First-principles data

HSE06 hybrid DFT run on AgAl₂Ni in P4/mmm, (110) surface, 12.3 Å film finished: electronic density of states near the Fermi level (within about 0.2 eV) = 0.206 states/eV per atom
r2SCAN meta-GGA run on AsPt in P6₃/mmc, (10-10) surface, 6.7 Å film finished: electronic density of states near the Fermi level (within about 0.2 eV) = 0.600 states/eV per atom
DFT (PBEsol) run on C₃Nb₃Ti in R3m finished: electronic density of states near the Fermi level (within about 0.2 eV) = 0.514 states/eV per atom
DFT-LDA run on Nb2Mo in I4/mmm, (001) surface, 4.9 Å film finished: electronic density of states near the Fermi level (within about 0.2 eV) = 0.870 states/eV per atom
r2SCAN meta-GGA run on AgIn₂Ni₂, (0001) film, about 10 Å thick (on the ordered crystal's own axes), with Bi for the outermost In finished: electronic density of states near the Fermi level (within about 0.2 eV) = 0.503 states/eV per atom
r2SCAN meta-GGA run on FePdPtV in I-4m2 (remark: doubtful) finished: electronic density of states near the Fermi level (within about 0.2 eV) = 0.677 states/eV per atom, average Fermi velocity = 2.874 10⁵ m/s, near-E_F spin polarization = -62.16 %, maximum site-projected spin moment = 3.118 Bohr magnetons
DFT (PBEsol) run on LaSc₅Zn₄ in P4/mmm, (101) surface, 13.1 Å film finished: electronic density of states near the Fermi level (within about 0.2 eV) = 1.225 states/eV per atom
DFT (PBEsol) run on ScAuIn in P63/mmc, (11-20) surface, 9.5 Å film finished: electronic density of states near the Fermi level (within about 0.2 eV) = 0.722 states/eV per atom
TM run on Al₂AuCa in Cmcm, (001) surface, 7.0 Å film (remark: doubtful) finished: electronic density of states near the Fermi level (within about 0.2 eV) = 0.638 states/eV per atom
r²SCAN+D3(BJ) run on Au₇Cu₂ in P-62m, (10-10) surface, 6.7 Å film finished: electronic density of states near the Fermi level (within about 0.2 eV) = 0.271 states/eV per atom
DFT-LDA run on Hf₂InZn in P4/mmm finished: electronic density of states near the Fermi level (within about 0.2 eV) = 0.804 states/eV per atom, G_H = 53.27 GPa, modulus of elasticity (Hill average) = 139.7 GPa, single-crystal elastic constant C11 = 174.1 GPa, single-crystal elastic constant C12 = 96.01 GPa, single-crystal elastic constant C13 = 99.42 GPa
r2SCAN meta-GGA run on AlNi₂Pt₃ in Cmmm, (010) surface, 11.6 Å film finished: electronic density of states near the Fermi level (within about 0.2 eV) = 0.731 states/eV per atom, near-E_F spin polarization = -61.78 %, maximum site-projected spin moment = 1.190 Bohr magnetons
DFT-LDA run on MgLaPd2Al in P4/nmm finished: electronic density of states near the Fermi level (within about 0.2 eV) = 0.623 states/eV per atom
DFT-LDA run on VPd, (001) film, about 12 Å thick, with Ni for the outermost Pd finished: electronic density of states near the Fermi level (within about 0.2 eV) = 1.264 states/eV per atom
SCAN+rVV10 run on Co₃FeGa₂ in P4/mmm finished: electronic density of states near the Fermi level (within about 0.2 eV) = 0.344 states/eV per atom, near-E_F spin polarization = 31.77 %, maximum site-projected spin moment = 2.957 Bohr magnetons
MVS run on Al₄Cr₃ in I4/mmm, (100) surface, 6.0 Å film (remark: doubtful: the cells may be in different spin or electronic states, so their differences needn't come from the stated change) finished: electronic density of states near the Fermi level (within about 0.2 eV) = 0.612 states/eV per atom, near-E_F spin polarization = 1.83 %
HSE06 hybrid DFT run on CuSn₂ in Pnma, (001) surface, 5.9 Å film finished: electronic density of states near the Fermi level (within about 0.2 eV) = 0.407 states/eV per atom
PBEsol+SOC run on UPt3 in P63/mmc, (0001) surface, 9.9 Å film (remark: doubtful) finished: electronic density of states near the Fermi level (within about 0.2 eV) = 1.684 states/eV per atom, maximum site-projected spin moment = 1.229 Bohr magnetons, maximum absolute local orbital moment = 1.659 Bohr magnetons
r2SCAN meta-GGA run on GeHfTe, (100) film, about 10 Å thick finished: electronic density of states near the Fermi level (within about 0.2 eV) = 0.288 states/eV per atom
HISS run on C₂FSc₄ in R-3m, (11-20) surface, 6.6 Å film finished: electronic density of states near the Fermi level (within about 0.2 eV) = 0.408 states/eV per atom
DFT-LDA run on Al₃Fe₂Pt in P4/mmm finished: electronic density of states near the Fermi level (within about 0.2 eV) = 0.737 states/eV per atom, near-E_F spin polarization = -40.35 %, maximum site-projected spin moment = 0.272 Bohr magnetons
r2SCAN meta-GGA run on Al₄ScY₃ in P4/mmm, (110) surface, 9.9 Å film finished: electronic density of states near the Fermi level (within about 0.2 eV) = 0.539 states/eV per atom
r2SCAN meta-GGA run on CuHfMoTi in P4mm finished: electronic density of states near the Fermi level (within about 0.2 eV) = 0.871 states/eV per atom, average Fermi velocity = 3.676 10⁵ m/s
r2SCAN meta-GGA run on Sc3Ir2Ni in P4/mmm, (101) surface, 9.0 Å film finished: electronic density of states near the Fermi level (within about 0.2 eV) = 0.390 states/eV per atom
DFT (PBEsol) run on AlCu₂, (001) film, about 11 Å thick finished: electronic density of states near the Fermi level (within about 0.2 eV) = 0.277 states/eV per atom
DFT (PBEsol) run on Sr2Cu in Pnma, (010) surface, 4.3 Å film finished: electronic density of states near the Fermi level (within about 0.2 eV) = 0.706 states/eV per atom
DFT (PBEsol) run on Co₂CuNi in P3m1, (11-20) surface, 7.4 Å film finished: electronic density of states near the Fermi level (within about 0.2 eV) = 0.966 states/eV per atom, maximum site-projected spin moment = 1.915 Bohr magnetons
r2SCAN meta-GGA run on Pt6Cu5Sb, (001) film, about 12 Å thick (on the ordered crystal's own axes), with Au for the outermost Cu finished: electronic density of states near the Fermi level (within about 0.2 eV) = 0.438 states/eV per atom
r2SCAN meta-GGA run on ScNiCu in Cmcm, (100) surface, 3.9 Å film finished: electronic density of states near the Fermi level (within about 0.2 eV) = 0.656 states/eV per atom
v2-sregTM run on CaMg4Au2 in P42/mnm, (001) surface, 11.1 Å film (remark: doubtful) finished: electronic density of states near the Fermi level (within about 0.2 eV) = 0.464 states/eV per atom
r2SCAN meta-GGA run on SrAl, (11-20) film, about 9 Å thick, with Ga for the outermost Al finished: electronic density of states near the Fermi level (within about 0.2 eV) = 0.932 states/eV per atom
HSE06 hybrid DFT run on NiCuTe in F-43m, (110) surface, 10.2 Å film finished: electronic density of states near the Fermi level (within about 0.2 eV) = 0.330 states/eV per atom